We ran r2SCAN+rVV10, against HSE06's band edges on the point defect P_S in Mg2HgZn2S5 [C2] and found that its acceptor level above the VBM is 1.26 eV, its deepest defect energy level (above the VBM or below the CBM, whichever is closer) is 1.26 eV, its acceptor-related emission peak energy is 1.30 eV and its classical capture barrier height in the configuration coordinate diagram is 0.92 eV.
We ran r2SCAN, against HSE06's band edges on the point defect Zn_Ga in chalcopyrite lithium gallium telluride (remark: with a trapped carrier that spread in a larger cell) and found that its acceptor level above the VBM is 0.35 eV and its deepest defect energy level (above the VBM or below the CBM, whichever is closer) is 0.35 eV.
When the point defect Na_Ca in chalcopyrite CaGeN2 is calculated with r2SCAN, against HSE06's band edges, the acceptor level above the VBM is 0.20 eV, the deepest defect energy level (above the VBM or below the CBM, whichever is closer) is 0.20 eV and the acceptor-related emission peak energy is 3.03 eV.
When K on Zn's site in Cs2Zn3S4 [Ibam] is calculated with r2SCAN, against HSE06's band edges, the acceptor level above the VBM is 1.09 eV.
We ran r2SCAN, against HSE06's band edges on the point defect Si_P in InAlP2 [Pna2_1] and found that its acceptor level above the VBM is 0.61 eV and its deepest defect energy level (above the VBM or below the CBM, whichever is closer) is 0.61 eV.
We ran r2SCAN, against HSE06's band edges on the point defect Zn_Ga in ZnGa2SnN4 [Pc] and found that its acceptor level above the VBM is 0.22 eV and its deepest defect energy level (above the VBM or below the CBM, whichever is closer) is 0.22 eV.
We ran r2SCAN, against HSE06's band edges on Be on Al's site in AgAlSnS4 [I-4] and found that its acceptor level above the VBM is 0.65 eV, its deepest defect energy level (above the VBM or below the CBM, whichever is closer) is 0.65 eV, its acceptor-related emission peak energy is 1.80 eV and its classical capture barrier height in the configuration coordinate diagram is 3.20 eV.
When Sb on Te's site in Zn5Te4Se [I-4] is calculated with r2SCAN, against HSE06's band edges, the acceptor level above the VBM is 0.53 eV, the deepest defect energy level (above the VBM or below the CBM, whichever is closer) is 0.53 eV, the acceptor-related emission peak energy is 1.56 eV and the classical capture barrier height in the configuration coordinate diagram is 5.05 eV.
We ran r2SCAN, against HSE06's band edges on the point defect Rb_Sr in Sr2PI [R-3m] and found that its acceptor level above the VBM is 0.77 eV, its deepest defect energy level (above the VBM or below the CBM, whichever is closer) is 0.77 eV, its acceptor-related emission peak energy is 1.26 eV and its classical capture barrier height in the configuration coordinate diagram is 1.28 eV.
When interstitial H in Rb2Cu2HfTe4 [P42/mcm] is calculated with r2SCAN, against HSE06's band edges, the acceptor level above the VBM is 1.05 eV and the deepest defect energy level (above the VBM or below the CBM, whichever is closer) is 1.00 eV.
When the point defect P_S in Be4SeS3 [P6_3mc] is calculated with r2SCAN, against HSE06's band edges, the acceptor level above the VBM is 1.34 eV, the deepest defect energy level (above the VBM or below the CBM, whichever is closer) is 1.34 eV, the acceptor-related emission peak energy is 2.63 eV and the classical capture barrier height in the configuration coordinate diagram is 3.62 eV.
When the point defect Li_Mg in Mg2ZnTe3 [Pnnm] is calculated with r2SCAN+rVV10, against HSE06's band edges, the acceptor level above the VBM is 0.56 eV and the deepest defect energy level (above the VBM or below the CBM, whichever is closer) is 0.56 eV.
We ran r2SCAN+rVV10, against HSE06's band edges on Na on Mg's site in Mg5Bi2Te2 [I-42d] and found that its acceptor level above the VBM is 0.23 eV and its deepest defect energy level (above the VBM or below the CBM, whichever is closer) is 0.23 eV.
When the point defect Ge_As in AgAsO2F2 [Cmmm] is calculated with a hydrogen-like model (on r2SCAN's band mass) (remark: a hydrogen-like estimate), the acceptor level above the VBM is 0.16 eV and the deepest defect energy level (above the VBM or below the CBM, whichever is closer) is 0.16 eV.
We ran a hydrogen-like model (on r2SCAN's band mass) on the point defect Mg_Sc in ScRhO3 [R32] (remark: a hydrogen-like estimate) and found that its acceptor level above the VBM is 0.13 eV and its deepest defect energy level (above the VBM or below the CBM, whichever is closer) is 0.13 eV.
When the point defect Ca_La in SrLa2O4 [Pnma] is calculated with r2SCAN, against HSE06's band edges, the acceptor level above the VBM is 0.80 eV and the deepest defect energy level (above the VBM or below the CBM, whichever is closer) is 0.80 eV.